Calculated properties

C1 Cr1 (space group P-6m2, #187), in the unit cell of MoC by GGA-PBEsol -> average distance from each atom to its closest neighbor 2.180 Å, ⟨d_NN⟩ (Cr site, 6-fold coordination) 2.180 Å
Cd1 Zn9 (space group Amm2, #38), (001) in-plane biaxial strain of +1.5%, no out-of-plane cell relaxation by r²SCAN -> average distance from each atom to its closest neighbor 2.723 Å, smallest first-neighbour distance of zinc 2.703 Å, maximum distance from Zn to its first-shell neighbors 3.141 Å
Co2 Cu1 Ru1 (space group Imm2, #44), uniaxially strained by -4.5% along [010], zero transverse strain by GGA-PBEsol -> average distance from each atom to its closest neighbor 2.435 Å, smallest first-neighbour distance of cobalt 2.435 Å, maximum distance from Co to its first-shell neighbors 2.548 Å
ScInSi2O7 (space group C2), +2% biaxial strain in the (001) plane, other dimensions held by GGA-PBEsol -> average distance from each atom to its closest neighbor 1.736 Å, smallest first-neighbour distance of scandium 2.118 Å, maximum distance from Sc to its first-shell neighbors 2.211 Å
YbMg2 (space group P63/mmc), on the lattice of CaMg2 by GGA-PBEsol -> average distance from each atom to its closest neighbor 3.227 Å, ⟨d_NN⟩ (Yb site, 16-fold coordination) 3.653 Å
α-quartz SiO2 (space group P3221, #154), (0001) in-plane biaxial strain of +2%, no out-of-plane cell relaxation by GGA-PBE -> average distance from each atom to its closest neighbor 1.626 Å, smallest first-neighbour distance of silicon 1.626 Å, maximum distance from Si to its first-shell neighbors 1.628 Å
Mg1 O1, nanosheet by GGA-PBEsol -> average distance from each atom to its closest neighbor 1.985 Å, height difference Δz between the highest and lowest atoms 0.000 Å, a-axis lattice constant 2.807 Å, ⟨d_NN⟩ (Mg site, 4-fold coordination) 1.985 Å
Ba2 O6 Ti1 Zr1 (space group P4/mmm, #123), +4.5% shear deformation between [001] and [110] by GGA-PBE -> average distance from each atom to its closest neighbor 2.196 Å, smallest first-neighbour distance of oxygen 1.998 Å, maximum distance from O to its first-shell neighbors 2.126 Å
C1 N3 Ti4 (space group C2/m, #12), uniaxially strained by +1.6% along [100], zero transverse strain by GGA-PBEsol -> average distance from each atom to its closest neighbor 2.114 Å, smallest first-neighbour distance of titanium 2.106 Å, maximum distance from Ti to its first-shell neighbors 2.145 Å
Ge1 Mg1 N2 (space group P3m1, #156), (0001) in-plane biaxial strain of +2%, no out-of-plane cell relaxation by GGA-PBEsol -> average distance from each atom to its closest neighbor 1.894 Å, smallest first-neighbour distance of germanium 1.768 Å, maximum distance from Ge to its first-shell neighbors 2.028 Å
Cu1 Li1 O4 (space group Amm2, #38), in the unit cell of AgCuO4 by GGA-PBEsol -> average distance from each atom to its closest neighbor 2.025 Å, ⟨d_NN⟩ (Li site, 6-fold coordination) 2.248 Å
Al6 Ni1 Rh2 Ru3 (space group Immm, #71), +1.5% shear deformation between [001] and [100] by GGA-PBE -> average distance from each atom to its closest neighbor 2.568 Å, smallest first-neighbour distance of rhodium 2.579 Å, maximum distance from Rh to its first-shell neighbors 2.587 Å
Pt1 Se2 Te2 Ti1, nanosheet, uniaxial strain of +4% parallel to the shortest primitive vector, no Poisson relaxation by r²SCAN -> average distance from each atom to its closest neighbor 2.591 Å, height difference Δz between the highest and lowest atoms 3.355 Å, smallest first-neighbour distance of titanium 2.526 Å, maximum distance from Ti to its first-shell neighbors 3.394 Å
YGaAlN3 (space group Cm), +1.5% uniaxial strain along [001], other dimensions held by GGA-PBE -> average distance from each atom to its closest neighbor 1.991 Å, smallest first-neighbour distance of nitrogen 1.909 Å, maximum distance from N to its first-shell neighbors 2.013 Å
YScO3 (space group R-3c), on the lattice of YLuO3 by GGA-PBEsol -> average distance from each atom to its closest neighbor 2.173 Å, ⟨d_NN⟩ (Sc site, 6-fold coordination) 2.162 Å
Na1 Pt2 (space group Fd-3m, #227), in the unit cell of CaPt2 by GGA-PBE -> average distance from each atom to its closest neighbor 2.883 Å, ⟨d_NN⟩ (Na site, 16-fold coordination) 3.232 Å
Ge1 Mg1 Se4 Zn1 (space group C2/m, #12), in the unit cell of MgZnSnSe4 by GGA-PBE -> average distance from each atom to its closest neighbor 2.496 Å, ⟨d_NN⟩ (Ge site, 6-fold coordination) 2.708 Å
Ge1 O4 Sn1 (space group P-421m, #113), +1.12% shear deformation between [100] and [001] by GGA-PBEsol -> average distance from each atom to its closest neighbor 1.926 Å, smallest first-neighbour distance of germanium 1.898 Å, maximum distance from Ge to its first-shell neighbors 1.950 Å
Hf3CN2 (space group P-3m1), +2% uniaxial strain along [0001], other dimensions held by LDA -> average distance from each atom to its closest neighbor 2.251 Å, smallest first-neighbour distance of nitrogen 2.245 Å, maximum distance from N to its first-shell neighbors 2.302 Å
As2 Cd3 Pd3 (space group Pm, #6), in the unit cell of Pd3Cd3Sb2 by GGA-PBEsol -> average distance from each atom to its closest neighbor 2.686 Å, mean distance between the As site and its first-shell neighbors 2.903 Å
Br3 Cs1 Pb1 (space group Pm-3m, #221), in the unit cell of CsHgBr3 by r²SCAN -> average distance from each atom to its closest neighbor 3.037 Å, ⟨d_NN⟩ (Pb site, 6-fold coordination) 2.805 Å
Lu2 Mg1 S4 (space group Fd-3m, #227), (001) in-plane biaxial strain of +3.6%, no out-of-plane cell relaxation by GGA-PBEsol -> average distance from each atom to its closest neighbor 2.590 Å, smallest first-neighbour distance of magnesium 2.552 Å, maximum distance from Mg to its first-shell neighbors 2.552 Å
Hf1 N4 Ti2 Zr1 (space group Pmmm, #47), (100) in-plane biaxial strain of +2.4%, no out-of-plane cell relaxation by GGA-PBEsol -> average distance from each atom to its closest neighbor 2.212 Å, smallest first-neighbour distance of hafnium 2.198 Å, maximum distance from Hf to its first-shell neighbors 2.244 Å
Ga2B3P5 (space group Imm2), +2.4% uniaxial strain along [001], other dimensions held by GGA-PBEsol -> average distance from each atom to its closest neighbor 2.068 Å, smallest first-neighbour distance of phosphorus 2.004 Å, maximum distance from P to its first-shell neighbors 2.062 Å
S2 Ti1 (space group P63mc, #186), in the unit cell of SnS2 by r2SCAN+D3(BJ) -> average distance from each atom to its closest neighbor 2.483 Å, ⟨d_NN⟩ (Ti site, 6-fold coordination) 2.484 Å
Ba1 Hf2 O6 Pb1 (space group P4/mmm, #123), (001) in-plane biaxial strain of -3%, no out-of-plane cell relaxation by LDA -> average distance from each atom to its closest neighbor 2.157 Å, smallest first-neighbour distance of hafnium 1.981 Å, maximum distance from Hf to its first-shell neighbors 2.059 Å
Ni3 Sb2 Sn2 (space group C2/m, #12), uniaxially strained by +3% along [001], zero transverse strain by LDA -> average distance from each atom to its closest neighbor 2.552 Å, smallest first-neighbour distance of nickel 2.501 Å, maximum distance from Ni to its first-shell neighbors 2.839 Å
Ag2 Cu1 Nb1 O4 (space group P-6m2, #187), in the unit cell of Na2CuNbO4 by GGA-PBEsol -> average distance from each atom to its closest neighbor 2.048 Å, ⟨d_NN⟩ (Ag site, 3-fold coordination) 2.368 Å
Co4 Nb1 Ti1 (space group R-3m, #166), +0.75% shear deformation between [1-100] and [0001] by r²SCAN -> average distance from each atom to its closest neighbor 2.439 Å, smallest first-neighbour distance of niobium 2.690 Å, maximum distance from Nb to its first-shell neighbors 2.950 Å
Ca2 H1 N1 (space group P-3m1, #164), +3% shear deformation between [11-20] and [1-100] by GGA-PBE -> average distance from each atom to its closest neighbor 2.457 Å, smallest first-neighbour distance of hydrogen 2.696 Å, maximum distance from H to its first-shell neighbors 2.738 Å
Cr3 N4 Nb1 (space group P4/mmm, #123), in the unit cell of Ti3NbN4 by GGA-PBE (remark: doubtful) -> average distance from each atom to its closest neighbor 2.063 Å
H1 Li1 S1 (space group Ama2, #40), +4.5% shear deformation between [001] and [010] by GGA-PBEsol -> average distance from each atom to its closest neighbor 1.721 Å, smallest first-neighbour distance of sulfur 1.361 Å, maximum distance from S to its first-shell neighbors 1.362 Å